* tetragonal Pu2SOF2 (space group P-4m2, #115), P-4m2 ordering, 67% unlike pairs: SevenNet-l3i5 (machine-learned potential) energy relative to the P-4m2 order with 33% unlike pairs -115.1 meV/atom
* hexagonal BaMoSe3 (space group P63/mmc, #194): PBEsol volume 24.8 Å³ per atom
* rhombohedral Mg2RuFeO6 (space group R3, #146), R3 ordering, 77% unlike pairs: PET-OMat-S (machine-learned potential) energy relative to the R3 order with 100% unlike pairs -0.300 meV/atom
* PdIn (space group C2/m): SCAN+rVV10 volume 18.3 Å³ per atom
* monoclinic Ti5Co2 (space group C2/c, #15), at p = 15 GPa: PBEsol (remark: doubtful: the average over energy may be far from the value at the Fermi level itself, and can even change the other way) density of states within about 0.4 eV of the Fermi level 1.075 states/eV per atom
* monoclinic Ni13Co2 (space group C2/m, #12), in the Fe13Co2 lattice: r²SCAN density of states within about 0.4 eV of the Fermi level 1.349 states/eV per atom, spin polarisation near the Fermi level -75.33 %, largest spin moment on one atom 2.156 μB
* monoclinic Cr5NiS8 (space group P2/m, #10): OFR2 magnetic moment 1.09 μB per atom
* cubic monogermane (GeH4) (space group I-43m, #217): optB88-vdW formation energy 0.06 eV per atom
* monoclinic Sc2ZrTaN4 (space group P2/m, #10): SevenNet-0 (machine-learned potential) formation energy -1.75 eV per atom
* rhombohedral Mn3Cr5Fe3Si5 (space group R3m, #160), biaxially strained by -1.5% in the (0001) plane: PBEsol (remark: doubtful) volume 10.8 Å³ per atom
* 4H-carborundum (space group P63mc, #186), under +4.5% shear between [1-100] and [11-20]: G0W0+BSE refractive index at 589 nm with excitons 2.690; vs expt.: unstrained SiC (4H, P63mc): refractive index 2.64 (at 600 nm)
* monoclinic ZrSeTe (space group C2/m, #12): rVV10 density of states within about 0.2 eV of the Fermi level 0.188 states/eV per atom, shear modulus (Hill average) 19.91 GPa, Young's modulus (Hill average) 48.90 GPa, Poisson's ratio (Hill average) 0.228, longitudinal speed of sound in a polycrystal 3.157 km/s, transverse speed of sound in a polycrystal 1.874 km/s
* tetragonal Ti2IrPtNi2Ga2 (space group P-4m2, #115): PET-OMat-S (machine-learned potential) formation energy -0.65 eV per atom
* Li3NbO8 (space group I-42m): HSE06 elastic constant C33 66.56 GPa, elastic constant C44 17.34 GPa, Poisson's ratio (Hill average) 0.264, longitudinal speed of sound in a polycrystal 5.492 km/s, transverse speed of sound in a polycrystal 3.109 km/s, elastic Debye temperature 467.0 K
* HfTiVTe6 (space group P3m1), +0.8% biaxial strain in the (0001) plane: TM magnetic moment 0.14 μB per atom
* monoclinic SbInO3 (space group Cm, #8): r²SCAN electron effective mass 0.47 electron masses
* rhombohedral CdHfF6 (space group R-3, #148): PET-MAD-S 1.6 (machine-learned potential) (remark: doubtful: it relaxed to a cell whose proportions differ from the given one's by over 8%) volume 16.0 Å³ per atom
* trigonal Al3B3N4As2 (space group P3m1, #156): PET-OMAD-S (machine-learned potential) (remark: without LO-TO splitting) highest zone-center phonon 1136 cm⁻¹
* B20 RuGe: r²SCAN volume 14.3 Å³ per atom
* triclinic C20H16Br2 (space group P-1, #2), at p = 1.5 GPa: r2SCAN+D3(BJ) (remark: doubtful) hole mass (harmonic mean over directions) 3.176 m_e
* tetragonal NaBaAgSnS4 (space group I-4, #82): DSH calculated band gap 2.76 eV
* monoclinic ZnPb2S2Se (space group C2, #5): r²SCAN volume 25.4 Å³ per atom
* tetragonal TiNbSb (space group I4mm, #107): MS0 formation energy -0.40 eV per atom
* monoclinic SrCr2O5 (space group P21/m, #11): rMS-RPBEl largest spin moment on one atom 1.893 μB